B1WC run on C6H8Al2O4 (P-1) finished: computed minimum direct band gap = 4.503 eV
RS-DDH run on SF6 (Im-3m), 6 GPa finished: computed minimum direct band gap = 13.26 eV
DFT-r2SCAN run on Li2ZnGeSe4 (I-42m) finished: computed minimum direct band gap = 1.706 eV; vs observed: Li2ZnGeSe4 (monoclinic, Pc): band gap = 2.5 eV (approximate value)
rev-vdW-DF2 run on W2CrSe4Te2 (P3m1), (0001) in-plane biaxial strain of -0.75% finished: computed minimum direct band gap = 0.710 eV